| compound | space group | system | theory | ⟨d(B–O)⟩ over 3 O neighbors of the defect B [Å] | total magnetic moment (spin contribution) [μB] |
|---|---|---|---|---|---|
| α-quartz SiO2 | P3221 | B on Si's site next to a vacancy of O, charge 0, C1 symmetry | r2SCAN | 1.367 | 1 |